First-principles data

- wurtzite MgTe (#186), (0001) biaxial strain, ε = +1%: GW (G0W0 from PBE) calculated smallest direct gap 3.491 eV [measured: unstrained MgTe (β, wurtzite, P63mc): band gap 3.49 eV (direct)]